formula, symmetry, method, remark, minimum optical phonon frequency ω_min at the Γ point (imaginary modes negative) [1/cm]
BeZnS2, No. 31, PET-OMat-S (machine-learned potential), -, 86.10
MnFe2Ni, No. 187, r2SCAN meta-GGA, doubtful, -89.24
CdGa2HfO6, No. 164, MACE-MPA-0 (machine-learned potential), -, 67.80
Fe2Co2Al7, No. 12, EAM (force field), -, 23.10
SrFeCoSi2, I-4m2, r2SCAN meta-GGA, -, 150.7
Hg2SiTe4, No. 121, PET-MAD-S 1.6 (machine-learned potential), -, 29.72
Ca2HfIr3, No. 194, DFT (PBEsol), -, 65.83
YFeIrSi2, No. 119, DFT (PBEsol), -, 146.4
NiSiP2, No. 156, PET-OMat-S (machine-learned potential), -, 101.2
ZrTi2Ru3, No. 123, DFT (PBEsol), -, 100.5
AgCu7, No. 139, MACE-MPA-0 (machine-learned potential), -, 99.25
ordered Hf0.5Ti0.5Ni, No. 166, DFT (PBEsol), -, 131.4